{"formula": "KAuCl4 (potassium chloroaurate)", "sg": "P21/c, no. 14", "case": "electrons", "xc": "r2SCAN + SOC", "Seebeck coefficient S at T = 900 K and doping concentration 1e+18 cm⁻³ [uV/K]": -698, "Seebeck coefficient S at T = 900 K and doping concentration 1e+19 cm⁻³ [uV/K]": -501, "Seebeck coefficient S at T = 900 K and doping concentration 1e+20 cm⁻³ [uV/K]": -304, "Seebeck coefficient S at T = 900 K and doping concentration 1e+21 cm⁻³ [uV/K]": -111}